Simulation summary

Within DFT-HSE06, a N-for-O substitution in HfSiO4 [I41/amd, #141] (charge +2, spin 1/2, about C1 symmetry, nucleus: Hf with 8 O at 2.03 to 2.49 Å, 3.4 Å from the atom with the most spin) (remark: a lower, rearranged state exists) is found to have a net spin on the atom (in its Voronoi cell) of 0.004 electrons, a net p spin on the atom (in its PAW sphere) of 0.001 electrons and a net d spin on the atom (in its PAW sphere) of 0.003 electrons. A C-for-O substitution in HfO2 [Pca21, #29] (charge +3, spin 1/2, on the O site with 4 Hf at a mean 2.18 Å, about C1 symmetry, nucleus: Hf with 6 O at 2.02 to 2.32 Å and 1 C at 2.25 Å, 2.25 Å from the atom with the most spin) was studied in PBEsol on HSE06 geometries (remark: the electron may be partly the host's own), where its net spin on the atom (in its Voronoi cell) equals 0.075 electrons. Within PBEsol on HSE06 geometries, Sn on Si's site next to a vacancy of Si in diamond cubic Si [Fd-3m] (charge +1, spin 1/2, about C2h symmetry, nucleus: Si with 3 Si at 2.34 to 2.39 Å and 1 Sn at 2.89 Å, 3.86 Å from the atom with the most spin, mean of 4 alike) (remark: sensitive to the k-mesh) is found to have a net spin on the atom (in its Voronoi cell) of 0.041 electrons. Within r2SCAN on HSE06 geometries, a C-for-N substitution next to a vacancy on the N sublattice in β-Si3N4 (charge +1, spin 1/2, on the N site with 3 Si at a mean 1.74 Å and the N site with 3 Si at a mean 1.74 Å, about C1 symmetry, nucleus: Si with 3 N at 1.73 to 1.75 Å and 1 C at 1.85 Å, 1.85 Å from the atom with the most spin) (remark: this charge is never the stable one) is found to have a net spin on the atom (in its Voronoi cell) of 0.009 electrons.